DFT results

Formula	Theory	Remark	Result
P41212 Ti5Si4(100) on P6/mmm YSi2(10-10)	r²SCAN+rVV10	-	separation work 2.81 J/m2; minimum distance across the interface d_min 2.20 Å; interfacial contact potential -0.740 eV
Immm Rb2PtS2(001) on Fm-3m Ar(100)	r²SCAN+rVV10	-	separation work 0.134 J/m2; minimum distance across the interface d_min 3.55 Å; potential step due to the interface dipole -0.0366 eV
tungsten disilicide (110)/gold(111) interface	r²SCAN+rVV10	-	separation work 2.55 J/m2; minimum distance across the interface d_min 2.51 Å; interfacial contact potential -0.946 eV
beryllium oxide (11-20)/RbHoSe2(10-14) interface	r²SCAN+rVV10	-	separation work 0.376 J/m2; minimum distance across the interface d_min 2.55 Å; potential step due to the interface dipole 0.376 eV
dinickel silicide (100)/Ta3I7(001) interface	r²SCAN+rVV10	this method failed a lab check: work of separation	separation work 0.640 J/m2
indium(001)/Hf5Si3(10-10) interface	r²SCAN+rVV10	-	separation work 2.69 J/m2; minimum distance across the interface d_min 2.68 Å; interfacial contact potential 0.236 eV
sodium bromide (110)/indium monosulfide (101) interface	r²SCAN+rVV10	-	separation work 0.374 J/m2; minimum distance across the interface d_min 2.81 Å; potential step due to the interface dipole -0.670 eV
silver(111) coating on N-terminated ditantalum nitride (11−21)	r²SCAN+rVV10	-	ideal work of separation (W_sep) 1.41 J/m2; effective work of adhesion min(W_sep, 2γ_metal) 1.41 J/m2; wetting angle θ 82.1 degrees; interfacial distance 1.93 Å
aluminum arsenide (110)/lead telluride (110) interface	r²SCAN+rVV10	-	separation work 0.405 J/m2; minimum distance across the interface d_min 2.62 Å; potential step due to the interface dipole 0.644 eV
I-42d AgGaSe2(101) on F-43m ZnSe(110)	r²SCAN+rVV10	-	separation work 0.562 J/m2; minimum distance across the interface d_min 2.45 Å; potential step due to the interface dipole -0.138 eV
arsenic telluride (100)/Ba2ZrO4(001) interface	r²SCAN+rVV10	-	separation work 0.305 J/m2; minimum distance across the interface d_min 2.07 Å; potential step due to the interface dipole 1.69 eV
P21/m V2O5(001) on Pnma MoO3(100)	r²SCAN+rVV10	-	separation work 0.158 J/m2; minimum distance across the interface d_min 2.57 Å; potential step due to the interface dipole -0.0423 eV
Pa-3 PdSb2(100) on Fm-3m HfC(100)	r²SCAN+rVV10	-	separation work 1.38 J/m2; minimum distance across the interface d_min 2.25 Å; interfacial contact potential 0.342 eV
Zr5Al3C(10-10)/molybdenum mononitride (10-10) interface	r²SCAN+rVV10	-	separation work 3.70 J/m2; minimum distance across the interface d_min 1.82 Å; interfacial contact potential 0.219 eV
thulium oxysulfide (0001)/potassium chloride (100) interface	r²SCAN+rVV10	-	separation work 0.341 J/m2; minimum distance across the interface d_min 2.90 Å; potential step due to the interface dipole 0.902 eV
titanium nitride (100)/Bi2Te2Se(0001) interface	r²SCAN+rVV10	this method failed a lab check: work of separation	separation work 0.576 J/m2
Fd-3m YIr2(110) on Fm-3m TiN(100)	r²SCAN+rVV10	-	separation work 2.66 J/m2; minimum distance across the interface d_min 2.09 Å; interfacial contact potential 1.74 eV
lanthanum zirconate (110)/cubic zinc sulfide (110) interface	r²SCAN+rVV10	-	separation work 0.772 J/m2; minimum distance across the interface d_min 1.97 Å; potential step due to the interface dipole -1.65 eV
aluminum(111)/magnesium iodide (0001) interface	r²SCAN+rVV10	this method failed a lab check: work of separation	separation work 0.253 J/m2
CaZn2As2(0001)/germanium(111) interface	r²SCAN+rVV10	-	separation work 1.49 J/m2; minimum distance across the interface d_min 2.46 Å; potential step due to the interface dipole -0.666 eV
F-43m InP(100) on Pmmm KAuO2(010)	r²SCAN+rVV10	-	separation work 0.605 J/m2; minimum distance across the interface d_min 2.32 Å; potential step due to the interface dipole 3.09 eV
SrCeN2(10-14)/tribarium silicate (001) interface	r²SCAN+rVV10	-	separation work 0.743 J/m2; minimum distance across the interface d_min 2.22 Å; potential step due to the interface dipole 1.80 eV
MgAl2C2(0001)/dicalcium germanide (100) interface	r²SCAN+rVV10	-	separation work 0.779 J/m2; minimum distance across the interface d_min 2.51 Å; potential step due to the interface dipole 1.09 eV
cubic lanthanum(111)/niobium disilicide (0001) interface	r²SCAN+rVV10	-	separation work 2.97 J/m2; minimum distance across the interface d_min 2.76 Å; interfacial contact potential -0.732 eV
titanium digermanide (111)/tungsten disilicide (001) interface, lattice match 3	r²SCAN+rVV10	-	separation work 2.59 J/m2; minimum distance across the interface d_min 2.37 Å; interfacial contact potential -0.158 eV
platinum tetrafluoride (100)/iron diphosphide (010) interface	r²SCAN+rVV10	-	separation work 2.78 J/m2; minimum distance across the interface d_min 1.54 Å; potential step due to the interface dipole 5.86 eV
tellurium dioxide (100)/beryllium silicon nitride (010) interface, lattice match 2	r²SCAN+rVV10	-	separation work 1.31 J/m2; minimum distance across the interface d_min 1.67 Å; potential step due to the interface dipole -0.906 eV
zinc selenide (110)/cubic strontium zirconate (100) interface, lattice match 3	r²SCAN+rVV10	-	separation work 0.779 J/m2; minimum distance across the interface d_min 2.01 Å; potential step due to the interface dipole 2.18 eV
indium phosphide (110)/barium stannate (110) interface	r²SCAN+rVV10	-	separation work 1.31 J/m2; minimum distance across the interface d_min 2.18 Å; potential step due to the interface dipole 0.896 eV
beryllium carbide (111)/indium antimonide (111)A interface	r²SCAN+rVV10	-	separation work 0.487 J/m2; minimum distance across the interface d_min 2.74 Å; potential step due to the interface dipole -0.573 eV
cubic cadmium sulfide (110)/antimony selenide (100) interface	r²SCAN+rVV10	-	separation work 0.360 J/m2; minimum distance across the interface d_min 3.09 Å; potential step due to the interface dipole 0.644 eV
P6/mmm NdGa2(10-11) on P-6m2 WC(10-11)	r²SCAN+rVV10	-	separation work 3.51 J/m2; minimum distance across the interface d_min 2.21 Å; interfacial contact potential -0.343 eV